Simulation summary

With r²SCAN+U, we obtain for Mn₂MgNa₂O₆ (C2/m) a μ_0M_s of 0.59 T. With DFT-r2SCAN, we obtain for Rh₂MnMg (P4/mmm) a d(log moment)/d(log volume) of 0.57 and a hydrostatic bulk modulus of 151 GPa. With DFT-HSE06, we obtain for SmRbP₄O₁₂ (C2/c) (remark: 4f levels left out) a calculated energy gap of 7.43 eV. Calculations on Mo₈Hf₃Sc (R3m) with DFT-r2SCAN yield a ρλ product along the least favorable axis of 14.7 ×10⁻¹⁶ Ω m².